First-principles data

ordered Na2Mg0.5Zn0.5Cl2Br2 (space group Immm) / r2SCAN / formation energy referenced to the Cmmm phases of Na2MgCl2Br2 and Na2ZnCl2Br2 0.526 meV per atom